First-principles data

r²SCAN run on cubic cadmium selenide (CdSe) (Pa-3, No. 205) finished: ε∞ (r2SCAN) = 8.47 [experiment: CdSe (phase not stated): electronic permittivity = 6.2 (optical frequency)]
r²SCAN run on CuPt-ordered GaAs0.5P0.5 finished: atomic volume = 21.5 Å3/atom
r²SCAN run on LiTb4Ni (F-43m), (110) surface, no spin finished: electron work function = 2.96 eV
r²SCAN run on wurtz-stannite Ag2CdSiS4 finished: modulus of elasticity in shear = 16 GPa, modulus of elasticity in tension = 45 GPa
r²SCAN+rVV10 run on Bi3In4Te7 (R-3m), interstitial H finished: binding energy of an extra hydrogen atom to the host lattice = -0.67 eV, relaxation volume of one H interstitial = 19.3 Å^3, M_tot(host cell + one H atom) − M_tot(host cell) = 0.00 μB
r²SCAN run on monoclinic K2MgSnO4(10-1) (P2/c, No. 13) finished: r2SCAN molecular adsorption energy of H2 = -0.09 eV
HSE06+D3 run on orthorhombic In(OH)S (Cmc21, No. 36) finished: net spin moment = 0.00 μB/atom
r²SCAN+rVV10 run on rhombohedral ordered HgTe0.8Se0.2 (R3m, No. 160) finished: ΔEf = -0.17 eV per atom